Computed values

At the LDA level, the VNiF (11-20) surface (space group R3m, #160) (3.9 Å thick film) shows a work function of 4.45 eV. At the Stillinger-Weber (force field) level, the ordered ZnSe$_{0.5}$S$_{0.5}$ (11-20) surface (space group P3m1, #156) (9.7 Å thick film) shows a surface energy of 1.04 J/m2. According to GGA-PBEsol, the (11-20) surface of FePd (space group R-3m) (9.3 Å film) has a surface energy of 2.03 J/m2. At the r²SCAN level, the ZrGeO$_4$ (0 1 0) surface (space group Cmmm, #65) (10.0 Å thick film) shows an electron affinity of 5.92 eV.